Simulation summary

An O atom (neighbours Zn at 1.95 Å (which has 4 O), In at 2.07 Å (5 O), In at 2.12 Å (6 O); 2.51 Å from the defect) at interstitial H (charge -1; as H on metal; nearest metals Zn at 1.7 Å, Zn at 1.8 Å, In at 2.2 Å, Zn at 2.5 Å and In at 3.2 Å) in InGaZnO4 in the amorphous phase was studied in HSE06 on r2SCAN geometries (remark: such values missed their lab check; a learned potential made the glass; usually not the lowest form at this charge), where its quadrupole coupling C_Q of ¹⁷O equals 5.30 MHz and its field-gradient asymmetry η equals 0.56.
The reaction SiMe2(NMe2)2 → C6H17N2Si* + H* (by C-H scission; SiMe2(NMe2)2 = bis(dimethylamino)dimethylsilane) on bare Co(0001) slab (0.84 nm² surface unit cell) was studied in r2SCAN+rVV10 (remark: crowded by its periodic images), where its Bader charge of the reacting Co atom at the transition state equals 0.09 e, its Bader charge of the reacting C atom at the transition state equals -0.99 e and its Bader charge of the reacting H atom at the transition state equals -0.11 e.